With r2SCAN+rVV10, we obtain for C$_{14}$H$_8$Cl$_4$K$_2$O$_5$ (space group C2/c) a bulk elastic modulus of 18 GPa. Calculations on Y$_2$GeSe (space group I4$_1$/amd) with r2SCAN+rVV10 yield a bulk elastic modulus of 76 GPa. Calculations on HoZn$_2$ (space group Imma) with r2SCAN meta-GGA yield a bulk elastic modulus of 76 GPa. Calculations on Ti$_8$Rh$_7$Al$_{15}$ (space group Imm2) with r2SCAN meta-GGA yield a bulk elastic modulus of 159 GPa. With r2SCAN meta-GGA, we obtain for ZrPdPt2 (space group P4/mmm) a bulk elastic modulus of 223 GPa. Calculations on Y$_3$Mg$_3$CuGaAl (space group P-6) with r2SCAN meta-GGA yield a bulk elastic modulus of 63 GPa. With r2SCAN meta-GGA, we obtain for TiPd$_6$In (space group P4/mmm) a bulk elastic modulus of 175 GPa. Calculations on ordered Hf$_{0.5}$Ti$_{2.5}$Ru$_2$ (space group P4/mmm) with r2SCAN meta-GGA yield a bulk elastic modulus of 186 GPa. With r2SCAN meta-GGA, we obtain for Lu$_4$PdGa$_{12}$ (space group Im-3m) a bulk elastic modulus of 90 GPa. Calculations on Y2ZnGe2 (space group C2/m) with r2SCAN meta-GGA yield a bulk elastic modulus of 83 GPa. With r2SCAN meta-GGA, we obtain for Zr$_2$TaCu$_6$ (space group P6/mmm) a bulk elastic modulus of 152 GPa. Calculations on TiAgB (space group R3m) with r2SCAN meta-GGA yield a bulk elastic modulus of 139 GPa. With r2SCAN meta-GGA, we obtain for La$_3$RhPd$_2$InSn$_2$ (space group Amm2) a bulk elastic modulus of 88 GPa. With r2SCAN meta-GGA, we obtain for MoPd$_4$Ag (space group Pmmm) a bulk elastic modulus of 185 GPa. With r2SCAN meta-GGA, we obtain for VZn$_{15}$ (space group P-6m2) a bulk elastic modulus of 95 GPa. With r2SCAN meta-GGA, we obtain for Sc$_6$Ru$_5$Si (space group Cmmm) a bulk elastic modulus of 144 GPa. With r2SCAN+rVV10, we obtain for Y$_5$AgSe$_8$ (space group F-43m) a bulk elastic modulus of 58 GPa. Calculations on ordered Ta$_{0.5}$Nb$_{0.5}$Co (space group P2$_1$/m) with r2SCAN meta-GGA yield a bulk elastic modulus of 204 GPa. With r2SCAN+U, we obtain for Ba2FeScO5 (space group P21/m) a bulk elastic modulus of 100 GPa. Calculations on Mn3(P2O7)2 (space group P-1) with r2SCAN+U yield a bulk elastic modulus of 35 GPa. With r2SCAN meta-GGA, we obtain for CaSc5S6 (space group C2/m) a bulk elastic modulus of 98 GPa. With r2SCAN meta-GGA, we obtain for Ba$_2$Pt$_2$In (space group Immm) a bulk elastic modulus of 58 GPa. Calculations on Hf$_4$AlSi (space group I422) with r2SCAN meta-GGA yield a bulk elastic modulus of 132 GPa. With r2SCAN meta-GGA, we obtain for CsVO(SO4)2 (space group P21/c) a bulk elastic modulus of 24 GPa. With r2SCAN meta-GGA, we obtain for Sc4Co3Pd (space group P4/mmm) a bulk elastic modulus of 104 GPa. With r2SCAN meta-GGA, we obtain for Cu3ZnAl2 (space group P4/mmm) a bulk elastic modulus of 137 GPa. Calculations on MgAl$_2$S$_4$ (space group Fd-3m) with r2SCAN meta-GGA yield a bulk elastic modulus of 87 GPa. With r2SCAN meta-GGA, we obtain for ZrTi6Sn6 (space group P6/mmm) a bulk elastic modulus of 99 GPa. With r2SCAN meta-GGA, we obtain for Rh$_3$PdGa$_2$ (space group Pmc2$_1$) a bulk elastic modulus of 210 GPa. With r2SCAN meta-GGA, we obtain for Zr2Pt2GaBi (space group I-42d) a bulk elastic modulus of 136 GPa. Calculations on Ba2ZrIrO6 (space group Fm-3m) with r2SCAN meta-GGA yield a bulk elastic modulus of 179 GPa. With r2SCAN meta-GGA, we obtain for Y$_2$Ni$_4$InGe$_3$ (space group P-4m2) a bulk elastic modulus of 127 GPa.